DFT results

Q: What does r²SCAN give for Pd3ZnB in Cmmm?
A: The CIELAB lightness L* is 79, the CIELAB a* is -2, the CIELAB yellow-blue coordinate b* is 4 and the C* (CIELAB color) is 4.

Q: What does r²SCAN give for KMnTc2O8 in P-3m1?
A: The CIELAB lightness L* is 42, the CIELAB a* is 10, the CIELAB yellow-blue coordinate b* is -15 and the C* (CIELAB color) is 18.

Q: What does r²SCAN give for Sr3In2Ga9 in Immm?
A: The CIELAB lightness L* is 83, the CIELAB a* is 1, the CIELAB yellow-blue coordinate b* is -2 and the C* (CIELAB color) is 2.

Q: What does r²SCAN give for TiIr2Ga2 in Pmmn?
A: The CIELAB lightness L* is 77, the CIELAB a* is 1, the CIELAB yellow-blue coordinate b* is 2 and the C* (CIELAB color) is 3.

Q: What does r²SCAN give for La2Ni3Ga in P63/mmc?
A: The CIELAB lightness L* is 82, the CIELAB a* is -3, the CIELAB yellow-blue coordinate b* is 7 and the C* (CIELAB color) is 8.

Task: estimate the r²SCAN result for NaPd4As3 in Imm2.
Answer: CIELAB lightness L* 79, CIELAB a* -2, CIELAB yellow-blue coordinate b* 3 and C* (CIELAB color) 3

Task: estimate the r²SCAN result for Nb2NiZn in P4/mmm.
Answer: CIELAB lightness L* 77, CIELAB a* 2, CIELAB yellow-blue coordinate b* -1 and C* (CIELAB color) 2

Q: What does r²SCAN give for Pt8Cu3B2 in C2/m?
A: The CIELAB lightness L* is 81, the CIELAB a* is 0.00, the CIELAB yellow-blue coordinate b* is 4 and the C* (CIELAB color) is 4.

Q: What does r²SCAN give for CoRhIr in Imm2?
A: The CIELAB lightness L* is 88, the CIELAB a* is 0.00, the CIELAB yellow-blue coordinate b* is 0.00 and the C* (CIELAB color) is 0.00.

Q: What does r²SCAN give for PdAu2Sn2Sb2 in C2/m?
A: The CIELAB lightness L* is 87, the CIELAB a* is -1, the CIELAB yellow-blue coordinate b* is 0.00 and the C* (CIELAB color) is 1.

Q: What does r²SCAN give for Sr2Cu4GeSi3 in P-4m2?
A: The CIELAB lightness L* is 78, the CIELAB a* is 2, the CIELAB yellow-blue coordinate b* is 25 and the C* (CIELAB color) is 25.

Q: What does r²SCAN give for Sr2CuGe2Si in Fmmm?
A: The CIELAB lightness L* is 72, the CIELAB a* is -2, the CIELAB yellow-blue coordinate b* is -2 and the C* (CIELAB color) is 3.